Simulation summary

We ran PBE on a (110) slab of zinc-blende ZnTe (6.5 Å film) and found that its mean distance to the nearest neighbour is 2.629 Å, its distance between the film's outermost nuclei is 4.705 Å and its shortest distance between two atoms is 2.614 Å.
When a neutral Al vacancy (V_{Al}) in a sheet of Al2 H8 Mg1 (44-atom cell) is calculated with PBE, the net spin moment of the cell is 3 μB and the largest spin moment on one atom is 0.913 μB.
We ran PBEsol on B19 WIr (Pmma) and found that its density of states within about 0.2 eV of the Fermi level is 0.622 states/eV per atom and its mean Fermi velocity is 5.403 10⁵ m/s.
We ran PBEsol on O9 Ru1 Sr3 Zr2 (P-3m1) and found that its bulk modulus is 174 GPa.